With PET-OMAD-S (machine-learned potential), we obtain for GaScAlN2P in Cm an elastic Debye temperature of 472.1 K.
With PET-OMat-S (machine-learned potential), we obtain for Ag2Se2S in C2/m an elastic Debye temperature of 134.5 K.